Computed values

Calculations on HfZrTi$_{2}$O$_{8}$ [Pmmm, No. 47] with HSE03 (remark: doubtful: it includes the strain energy of another functional's geometry) yield a mixing energy relative to HfTiO$_{4}$ and ZrTiO$_{4}$ in the Pmmm structure of 0.286 meV/atom.

Calculations on the (100) surface plane of matlockite-type BaFI [P4/nmm, No. 129] (6.9 Å slab) with GGA-PBE yield a surface energy per unit area of 0.39 J m⁻².

With GGA-PBEsol, we obtain for a neutral Hf antisite on the Pb site in Pb$_{2}$HfTiO$_{6}$ [Amm2, No. 38] (30-atom supercell) (remark: doubtful: the moment doesn't fit the electron count, so bands are partly filled on this k-mesh) a net spin magnetic moment per cell of 0.843 μ_B and a maximum spin magnetic moment on a single atom of 0.384 μ_B.

With GGA-PBE, we obtain for the (110) surface plane of Ti$_{2}$ZnSn [Pmmm, No. 47] (4.7 Å slab) a density of electronic states g(E) within roughly 0.2 eV on either side of the Fermi level of 1.339 states/eV per atom.

Calculations on the (0001) surface plane of hexagonal ZnTiO$_{3}$ (13.8 Å slab) with HSEsol yield a calculated lowest direct bandgap of 4.880 eV. In experiments on bulk ZnTiO3 (R-3), the band gap is 3.1 eV.

With PBE+D4, we obtain for ordered Ga$_{0.2}$Al$_{0.8}$Sb [Imm2, No. 44] a mean atomic volume of 29.1 Å3/atom.

With GGA-PBE, we obtain for the (11$\bar{2}$0) surface plane of ordered Cd$_{0.2}$Zn$_{0.8}$Se [R3m, No. 160] (8.1 Å slab) (remark: doubtful: it includes the strain energy of another functional's geometry) a surface energy per unit area of 0.26 J m⁻².

Calculations on Mg2SSe [P3m1] with HSE06@PBE yield a calculated lowest direct bandgap of 3.575 eV.

With HSE, we obtain for substitutional In on the W site (next to 6 S) in ordered WS$_{1.5}$Te$_{0.5}$ [P$\bar{3}$m1, No. 164] (with 25% indium) a calculated E$_{LUMO}$ − E$_{HOMO}$ of 0.000 eV.

Calculations on an ultrathin sheet of In$_{3}$Ga$_{3}$S$_{3}$Te$_{2}$Se with PET-OMAD-S (machine-learned potential) (remark: doubtful: the cell and its end members may not have kept one structure) yield a mixing energy relative to isostructural InGaSSe and InGaSTe sheets of -3.055 meV/atom.

With LDA, we obtain for TiNbCuAl5 [P4/mmm] a density of electronic states g(E) within roughly 0.4 eV on either side of the Fermi level of 0.708 states/eV per atom.

Calculations on substitutional vanadium on the Hg site (next to 4 Te) in Hg$_{3}$STe$_{2}$ [P3m1, No. 156] (substituted fraction x = 1/12) with r²SCAN yield an energy of substitution of -0.18 eV.